DFT results

Compound, Space group, Case, Method, Remark, Formation energy [eV]
La2CuZn4Al3, P-4m2, "neutral Al-on-La antisite, 30-atom cell, from the pure elements", SG4, doubtful: it includes the strain energy of another functional's geometry, 3.48
intermetallic NbPdCu4, No. 216, "neutral Cu_Pd, 24-site supercell, all Δμ = 0 relative to the elemental phases", WC, doubtful: it includes the strain energy of another functional's geometry, 1.20
ordered ZnS0.25Se0.75, No. 156, "neutral Cu_i, 32-site supercell, all Δμ = 0 relative to the elemental phases", r2SCAN, -, 2.87
copper indium aluminum oxide CuInAl4O8, No. 216, "neutral Al_In, 56-site supercell, all Δμ = 0 relative to the elemental phases", r2SCAN, -, -3.55
yttrium gold silicide YAuSi, No. 186, "neutral V_Si, 24-site supercell, all Δμ = 0 relative to the elemental phases", r2SCAN, -, 2.01
intermetallic YCu4Ga, No. 65, "neutral Y_i, 36-site supercell, all Δμ = 0 relative to the elemental phases", HSE06, doubtful: it includes the strain energy of another functional's geometry, 2.95
zirconium tin silicide Zr5Sn3Si, No. 193, "neutral Si_Sn, 36-site supercell, all Δμ = 0 relative to the elemental phases", r2SCAN, -, -0.04
NbWMoS6, P3m1, "neutral S-on-W antisite, 36-atom cell, from the pure elements", rev-vdW-DF2, doubtful: it includes the strain energy of another functional's geometry, 6.11
TaOI2, -, "neutral I vacancy (site 1 of 2) in a sheet, 32-atom cell, from the pure elements", r2SCAN, -, 2.78
Hf3Ti2In3, P63/mcm, "neutral Ne interstitial, 32-atom cell, from the pure elements", PBEsol, -, 3.99
intermetallic Ca2Pd4Ga3Sn, No. 115, "neutral Sn_Pd (site 2 of 3), 30-site supercell, all Δμ = 0 relative to the elemental phases", PET-OMat-S (machine-learned potential), -, 1.17
Y4C2Te, No. 11, "neutral V_C, 28-site supercell, all Δμ = 0 relative to the elemental phases", MACE-MPA-0 (machine-learned potential), -, 1.06
cadmium oxide CdO, No. 186, "neutral V_Cd (site 1 of 2), O-rich environment, 32 atoms per supercell", HSE06, doubtful: it includes the strain energy of another functional's geometry, 3.83
ScPt3Al2, P63/mmc, "neutral Sc-on-Al antisite, 48-atom cell, from the pure elements", PBEsol, -, 0.19
LiHSe, Cc, "neutral H vacancy, 72-atom cell, from the pure elements", r2SCAN+rVV10, doubtful: it includes the strain energy of another functional's geometry, 1.15
Cr3MnGa2, P4mm, "neutral Cr-on-Mn antisite, 24-atom cell, from the pure elements", r2SCAN, "doubtful: the cells may be in different spin or electronic states, so their differences needn't come from the stated change", -0.07